formula	symmetry	method	result
Cu3MnO6 (copper manganese oxide)	Cmmm, No. 65	r²SCAN+U	E_form -0.88 eV atom⁻¹
intermetallic La6Co3Ga	P21/m, No. 11	r2SCAN	PDOS(EF) of lanthanum 5d orbitals per eV per atom of La 0.77; PDOS(EF) of lanthanum 4f orbitals per eV per atom of La 0.076; PDOS(EF) of cobalt 3d orbitals per eV per atom of Co 0.26; PDOS(EF) of gallium 4s orbitals per eV per atom of Ga 0.024; PDOS(EF) of gallium 4p orbitals per eV per atom of Ga 0.87